Computed values

crystal; space group; method; mean net atomic charge of Hf from Bader analysis [e]; mean net atomic charge of Ti from Bader analysis [e]; mean net atomic charge of Cu from Bader analysis [e]; mean net atomic charge of Al from Bader analysis [e]
Al₂Cu₄HfTi; P4/mmm, No. 123; DFT (r2SCAN); 1.47; 1.35; -1.26; 1.12